First-principles data

Within BEEF-vdW on rescaled rev-vdW-DF2 geometries, inward F diffusion at the C54 TiSi2(131) surface with Si/Ti termination (axes a < b < c, the most weakly bound atom of an adsorbed layer of 9.5 F atoms/nm² (7 per cell), with the others left on the surface, from its most stable site on the surface to that up to 2.15 Å deep) (remark: not checked against measurements; metastable, as a structure with a displaced host atom lies lower; the saddle leads to a state with another adatom moved) is found to have an Ea (overall, without ZPE) of 3.34 eV.